{"formula": "intermetallic BaIrIn₂", "sg": "Cmcm", "case": "(010) slab, Ba termination above 2 In", "xc": "r²SCAN", "surface relaxation Δz of the outer Ba atoms (relative to the slab center, outward positive) [Å]": -0.11}
{"formula": "La2ZnSnO6", "sg": "R-3", "case": "(0001) surface, ending in half a plane of Zn over LaO3", "xc": "r²SCAN", "surface relaxation Δz of the outer Zn atoms (relative to the slab center, outward positive) [Å]": -0.51}
{"formula": "Dy2Ni2Al", "sg": "Immm", "case": "(101) surface, ending in half a plane of Al over Dy", "xc": "r²SCAN", "surface relaxation Δz of the outer Al atoms (relative to the slab center, outward positive) [Å]": -0.23}
{"formula": "KNbF₆ (potassium hexafluoroniobate)", "sg": "P4₂/mcm", "case": "(001) slab, half a plane of K termination above 2 F", "xc": "r²SCAN", "surface relaxation Δz of the outer K atoms (relative to the slab center, outward positive) [Å]": -0.53}
{"formula": "barium strontium arsenide (Ba₂SrAs₄)", "sg": "Fdd2", "case": "(010) slab, BaAs termination above SrAs₂", "xc": "r2SCAN+rVV10", "surface relaxation Δz of the outer As atoms (relative to the slab center, outward positive) [Å]": -0.04, "surface relaxation Δz of the outer Ba atoms (relative to the slab center, outward positive) [Å]": 0.04}
{"formula": "LaMgAg", "sg": "P-62m", "case": "(10-10) surface, ending in La over Ag", "xc": "r²SCAN", "surface relaxation Δz of the outer La atoms (relative to the slab center, outward positive) [Å]": -0.19}
{"formula": "calcium cobalt oxide (Ca₂Co₃O₈)", "sg": "P1̄", "case": "(010) slab, O termination above O and Ca", "xc": "r2SCAN+U", "surface relaxation Δz of the outer O atoms (relative to the slab center, outward positive) [Å]": -0.23}
{"formula": "1T-nickel ditelluride", "sg": "P3̄m1", "case": "(011̄1) slab, Te termination above Ni", "xc": "r2SCAN+rVV10", "surface relaxation Δz of the outer Te atoms (relative to the slab center, outward positive) [Å]": -0.10}
{"formula": "intermetallic Sr₂Mg₃Cu₂", "sg": "C2/m", "case": "(001) slab, half a plane of Mg termination above Cu", "xc": "r²SCAN", "surface relaxation Δz of the outer Mg atoms (relative to the slab center, outward positive) [Å]": -0.10}
{"formula": "BaRh2Si9", "sg": "C2/c", "case": "(010) surface, ending in half a plane of Si over Ba", "xc": "r²SCAN", "surface relaxation Δz of the outer Si atoms (relative to the slab center, outward positive) [Å]": 0.09}
{"formula": "ScTiSbO₆", "sg": "P3̄1c", "case": "(0001) slab, half a plane of Sc termination above 3 O", "xc": "r²SCAN", "surface relaxation Δz of the outer Sc atoms (relative to the slab center, outward positive) [Å]": -1.54}
{"formula": "Ba₄GeSiS₈", "sg": "Pmc2₁", "case": "(010) slab, Ba termination above 2 S", "xc": "r2SCAN+rVV10", "surface relaxation Δz of the outer Ba atoms (relative to the slab center, outward positive) [Å]": -0.17}
{"formula": "elpasolite-type (NH₄)₂NaInF₆", "case": "(110) slab, 2 F termination above 2 H", "xc": "r²SCAN", "surface relaxation Δz of the outer F atoms (relative to the slab center, outward positive) [Å]": -0.19}
{"formula": "calcium gallium niobium oxide (Ca₂GaNbO₆)", "sg": "C2/m", "case": "(110) slab, half a plane of Ga termination above O", "xc": "r²SCAN", "surface relaxation Δz of the outer Ga atoms (relative to the slab center, outward positive) [Å]": -0.66}
{"formula": "BaTi₆O₁₃ (barium hexatitanate)", "sg": "P1̄", "case": "(111) slab, O termination above 2 O and Ti", "xc": "r²SCAN", "surface relaxation Δz of the outer O atoms (relative to the slab center, outward positive) [Å]": 0.02}
{"formula": "UAsP", "sg": "P4/nmm", "case": "(100) slab, UAsP termination above UAsP", "xc": "r²SCAN", "surface relaxation Δz of the outer U atoms (relative to the slab center, outward positive) [Å]": -0.20, "surface relaxation Δz of the outer P atoms (relative to the slab center, outward positive) [Å]": -0.06, "surface relaxation Δz of the outer As atoms (relative to the slab center, outward positive) [Å]": -0.14}